Calculated properties

r2SCAN + SOC predicts that PtCo2Ti2 (space group P4/mbm, no. 127) has a MCA constant of 2.30 MJ/m³ and an E_MAE of 0.48 meV per magnetic atom.
r2SCAN+U predicts that NiMn3Cm4O12 (space group P-1) has a net magnetic moment of 15 μB per formula unit and a net magnetization of 0.75 T.
r²SCAN predicts that the 119Sn Mössbauer spectrum of Sc4SnC2Bi (space group P-6m2) has a Sn isomer shift δ (vs. CaSnO3 or SnO2) of 2.21 mm/s, a quadrupole splitting (QS) at the Sn site of 3.04 mm/s, an electric field gradient Vzz at Sn of -36.6 ×10²¹ V/m² and a ηQ(Sn) of 0.00.
r²SCAN gives Y6C2AsS3 (space group C2/m, no. 12) (remark: metallic, and in good metals electrons carry most of the heat) a K/μ of 1.40, a longitudinal elastic wave velocity (vl) of 6.26 km s⁻¹, a vt of 3.79 km s⁻¹, a Debye sound velocity vD of 4.19 km s⁻¹, a Debye temperature of 456 K and an amorphous limit of the lattice thermal conductivity of 1.0 W/m-K.
r²SCAN gives AlMnLi2S4 (space group P2/m, no. 10) a ΔEf of -1.27 eV per atom.
r²SCAN predicts that Ga2Ni4Sr (space group I4/mcm, no. 140) has a real part of the relative permittivity at 633 nm of -4.6 and an imaginary part of the dielectric constant at a wavelength of 633 nm of 15.
r²SCAN gives Zn2NaCs3H8 (space group P-3m1, no. 164) an in-plane electron effective mass m*ab of 0.40 m_0 and a conduction-band effective mass along c of 1.5 m_0.
r2SCAN+U predicts that VFeSr2O6 (space group P4/mmm, no. 123) has a magnetization M of 0.00 μ_B/atom.
r2SCAN shifted to the HSE06 gap predicts that BaGaIO6 (space group P312) has a zero-frequency electronic refractive index of 1.79, an ion-clamped dielectric constant of 3.20, a real part of the complex refractive index at 589 nm of 1.81, a Δn (long-wavelength limit) of 0.013, a birefringence value (Δn) at λ = 589 nm of 0.015 and an Abbe number Vd of 45.
r²SCAN predicts that Ga5Pt3Ba (space group Cmcm, no. 63) has a closest Pt–Ga contact distance of 2.47 Å, a dNN(Ga–Ga) of 2.50 Å and a closest Ba–Pt contact distance of 3.48 Å.
r2SCAN+U predicts that SrFe3C4O12 (space group R3, no. 146) has an electron density-of-states effective mass of 8.0 m_0, a conduction band effective density of states Nc at 300 K of 5.7e+20 cm⁻³, a splitting between the lowest CB and the next like-spin CB of 0.03 eV, a hole density-of-states effective mass of 26 m_0, a 300 K effective density of valence-band states NV of 3.4e+21 cm⁻³ and a splitting between the top valence band and the next same-spin band of 0.01 eV.
r²SCAN predicts that SnPd4 (space group Fdd2, no. 43) has a calculated fundamental gap including spin–orbit effects of 0.00 eV.
r²SCAN gives Y4SiSeS2 (space group P2/m, no. 10) a stiffness coefficient c46 of 21.2 GPa.
r²SCAN predicts that InNb3 (space group P4/mmm, no. 123) has a width of the photon-energy range with hyperbolic dispersion of 0.00 eV and a mean ε2 over 800–2500 nm (interband only, no Drude term) of 45.
r²SCAN predicts that LaGeSbO6 (space group P312, no. 149) has a bandgap pressure coefficient αP of 44.1 meV/GPa, a calculated dE_g/d ln V of -6.58 eV, a calculated direct band gap deformation potential ∂Eg,dir/∂ln V of -6.39 eV and an inverse volume compressibility of 149 GPa.
r2SCAN+rVV10 predicts that BaCdOSe (space group P63mc) has an electron density-of-states effective mass of 0.24 m_0, a conduction band effective density of states Nc at 300 K of 2.9e+18 cm⁻³, an energy separation to the next conduction band of 0.49 eV, a mh* of 1.2 m_0, a hole density-of-states effective mass of 1.9 m_0 and a 300 K effective density of valence-band states NV of 6.3e+19 cm⁻³.